Computed values

crystal & space group & case & theory & remark & result \\
\hline
Pd2Si & P-62m & 0.2 at.% excess Si & PBEsol + transition-state theory with r2SCAN vibrations & the same calculation in r2SCAN missed its lab check on diffusion in compounds; a lower path may exist; the crystal distorts easily, so it may depend on the cell & activation energy for net-transport (non-tracer) diffusion of whole formula units in the basal plane at 300 °C 2.56 eV \\
Al3 Zr1 & Pm$\bar{3}$m & off-stoichiometric, +0.2 at.% Zr & PBEsol + transition-state theory with r2SCAN vibrations & the same calculation in r2SCAN missed its lab check on diffusion in compounds; a lower path may exist & activation energy for net-transport (non-tracer) diffusion of whole formula units at 300 °C 1.48 eV; lg(D/(cm²/s)) for net, non-tracer transport of entire formula units, T = 100 °C -24.9; lg(D/(cm²/s)) for net, non-tracer transport of entire formula units, T = 300 °C -18.0; lg(D/(cm²/s)) for net, non-tracer transport of entire formula units, T = 400 °C -16.0 \\
NbSi2 & P6222 & 0.2 at.% excess Nb & r2SCAN + transition-state theory with r2SCAN vibrations & this method missed its lab check on diffusion in compounds; a lower path may exist & activation energy for net-transport (non-tracer) diffusion of whole formula units in the basal plane at 300 °C 2.32 eV; base-10 logarithm of the in-plane (basal) formula-unit diffusion coefficient for net, non-tracer transport, in cm²/s, at 100 °C -35.4; base-10 logarithm of the in-plane (basal) formula-unit diffusion coefficient for net, non-tracer transport, in cm²/s, at 300 °C -24.4; base-10 logarithm of the in-plane (basal) formula-unit diffusion coefficient for net, non-tracer transport, in cm²/s, at 400 °C -21.4; frequency factor for net diffusion of entire formula units perpendicular to the c axis (not tracer diffusion) 0.0001 cm²/s; ΔV* of the net-transport diffusivity of whole formula units (not tracer), in the basal plane 0.23 atomic volumes \\
Al5 W1 & P6$_{3}$22 & off-stoichiometric, +0.2 at.% W & r2SCAN + transition-state theory with r2SCAN vibrations & this method missed its lab check on diffusion in compounds; a lower path may exist & activation energy for net-transport (non-tracer) diffusion of whole formula units in the basal plane at 300 °C 2.89 eV; base-10 logarithm of the in-plane (basal) formula-unit diffusion coefficient for net, non-tracer transport, in cm²/s, at 100 °C -41.9; base-10 logarithm of the in-plane (basal) formula-unit diffusion coefficient for net, non-tracer transport, in cm²/s, at 300 °C -28.2; base-10 logarithm of the in-plane (basal) formula-unit diffusion coefficient for net, non-tracer transport, in cm²/s, at 400 °C -24.4; frequency factor for net diffusion of entire formula units perpendicular to the c axis (not tracer diffusion) 0.002 cm²/s; ΔV* of the net-transport diffusivity of whole formula units (not tracer), in the basal plane 0.91 atomic volumes \\
Al3Ta & I4/mmm & 0.2 at.% excess Ta, D022 structure & PBEsol + transition-state theory with r2SCAN vibrations & the same calculation in r2SCAN missed its lab check on diffusion in compounds; a lower path may exist & E$_{a}$(D$_{f}$.u., ∥ c, 300 °C) for net transport of whole formula units, non-tracer 2.77 eV; log10[D$_{f}$.u. (cm² s⁻¹)] for net mass transport, not tracer diffusion, at 100 °C, ∥ c -40.7; log10[D$_{f}$.u. (cm² s⁻¹)] for net mass transport, not tracer diffusion, at 300 °C, ∥ c -27.6; log10[D$_{f}$.u. (cm² s⁻¹)] for net mass transport, not tracer diffusion, at 400 °C, ∥ c -24.0 \\
Rh2 Si1 & Pnma & off-stoichiometric, +0.2 at.% Si & RPBE + transition-state theory with r2SCAN vibrations & the same calculation in r2SCAN missed its lab check on diffusion in compounds; a lower path may exist & local Arrhenius slope −k$_{B}$ ∂ln D/∂(1/T) at 300 °C for net-transport, non-tracer D of whole formula units along b 1.19 eV; log10 of the mass-transport (not tracer) diffusion coefficient of whole formula units in cm²/s at 100 °C along the b axis -22.2; log10 of the mass-transport (not tracer) diffusion coefficient of whole formula units in cm²/s at 300 °C along the b axis -16.6; log10 of the mass-transport (not tracer) diffusion coefficient of whole formula units in cm²/s at 400 °C along the b axis -15.0 \\
Ni5Al3 & Cmmm & 0.2 at.% excess Al, with the a axis shorter than b & RPBE + transition-state theory with r2SCAN vibrations & the same calculation in r2SCAN missed its lab check on diffusion in compounds; a lower path may exist & local Arrhenius slope −k$_{B}$ ∂ln D/∂(1/T) at 300 °C for net-transport, non-tracer D of whole formula units along b 2.71 eV; log10 of the mass-transport (not tracer) diffusion coefficient of whole formula units in cm²/s at 100 °C along the b axis -39.3; log10 of the mass-transport (not tracer) diffusion coefficient of whole formula units in cm²/s at 300 °C along the b axis -26.5; log10 of the mass-transport (not tracer) diffusion coefficient of whole formula units in cm²/s at 400 °C along the b axis -22.9 \\
LuSi & Cmcm & 0.2 at.% excess Si & PBEsol + transition-state theory with r2SCAN vibrations & the same calculation in r2SCAN missed its lab check on diffusion in compounds; a lower path may exist & Arrhenius activation energy of the a-axis mass-transport diffusion coefficient of complete formula units (not a tracer coefficient) at 300 °C 3.31 eV; log10[D$_{f}$.u. (cm² s⁻¹)] for net mass transport, not tracer diffusion, at 100 °C, ∥ a -46.8; log10[D$_{f}$.u. (cm² s⁻¹)] for net mass transport, not tracer diffusion, at 300 °C, ∥ a -31.2; log10[D$_{f}$.u. (cm² s⁻¹)] for net mass transport, not tracer diffusion, at 400 °C, ∥ a -26.9 \\
Al3 Nb1 & I4/mmm & TiAl3-type (D0_22), 0.2 at.% Al-rich & RPBE + transition-state theory with r2SCAN vibrations & the same calculation in r2SCAN missed its lab check on diffusion in compounds; leaves out a mechanism that could be faster; a lower path may exist & E$_{a}$(D$_{f}$.u., ∥ c, 300 °C) for net transport of whole formula units, non-tracer 5.38 eV; log10[D$_{f}$.u. (cm² s⁻¹)] for net mass transport, not tracer diffusion, at 100 °C, ∥ c -71.9; log10[D$_{f}$.u. (cm² s⁻¹)] for net mass transport, not tracer diffusion, at 300 °C, ∥ c -46.6; log10[D$_{f}$.u. (cm² s⁻¹)] for net mass transport, not tracer diffusion, at 400 °C, ∥ c -39.5 \\
RhSi & Pnma & 0.2 at.% excess Si & RPBE + transition-state theory with r2SCAN vibrations & the same calculation in r2SCAN missed its lab check on diffusion in compounds; a lower path may exist & E$_{a}$(D$_{f}$.u., ∥ c, 300 °C) for net transport of whole formula units, non-tracer 2.72 eV; log10[D$_{f}$.u. (cm² s⁻¹)] for net mass transport, not tracer diffusion, at 100 °C, ∥ c -41.4; log10[D$_{f}$.u. (cm² s⁻¹)] for net mass transport, not tracer diffusion, at 300 °C, ∥ c -28.6; log10[D$_{f}$.u. (cm² s⁻¹)] for net mass transport, not tracer diffusion, at 400 °C, ∥ c -25.1 \\
Ru2Al3 & I4/mmm & 0.2 at.% excess Ru & PBEsol + transition-state theory with r2SCAN vibrations & the same calculation in r2SCAN missed its lab check on diffusion in compounds; a lower path may exist; uses lower magnetic states in which it wasn't relaxed & E$_{a}$(D$_{f}$.u., ∥ c, 300 °C) for net transport of whole formula units, non-tracer 3.50 eV; log10[D$_{f}$.u. (cm² s⁻¹)] for net mass transport, not tracer diffusion, at 100 °C, ∥ c -49.3; log10[D$_{f}$.u. (cm² s⁻¹)] for net mass transport, not tracer diffusion, at 300 °C, ∥ c -32.8; log10[D$_{f}$.u. (cm² s⁻¹)] for net mass transport, not tracer diffusion, at 400 °C, ∥ c -28.2 \\
Al8 Mo3 & C2/m & 0.2 at.% Al-rich, unit cell with β = 101° & RPBE + transition-state theory with r2SCAN vibrations & the same calculation in r2SCAN missed its lab check on diffusion in compounds; a lower path may exist & local Arrhenius slope −k$_{B}$ ∂ln D/∂(1/T) at 300 °C for net-transport, non-tracer D of whole formula units along b 3.72 eV; log10 of the mass-transport (not tracer) diffusion coefficient of whole formula units in cm²/s at 100 °C along the b axis -51.9; log10 of the mass-transport (not tracer) diffusion coefficient of whole formula units in cm²/s at 300 °C along the b axis -34.4; log10 of the mass-transport (not tracer) diffusion coefficient of whole formula units in cm²/s at 400 °C along the b axis -29.5 \\
Si2 Ti1 & Fddd & 0.2 at.% Si-rich, lattice parameters ordered a < b < c & PBEsol + transition-state theory with r2SCAN vibrations & the same calculation in r2SCAN missed its lab check on diffusion in compounds; leaves out a mechanism that could be faster; a lower path may exist & E$_{a}$(D$_{f}$.u., ∥ c, 300 °C) for net transport of whole formula units, non-tracer 4.48 eV; log10[D$_{f}$.u. (cm² s⁻¹)] for net mass transport, not tracer diffusion, at 100 °C, ∥ c -62.0; log10[D$_{f}$.u. (cm² s⁻¹)] for net mass transport, not tracer diffusion, at 300 °C, ∥ c -40.9; log10[D$_{f}$.u. (cm² s⁻¹)] for net mass transport, not tracer diffusion, at 400 °C, ∥ c -35.1 \\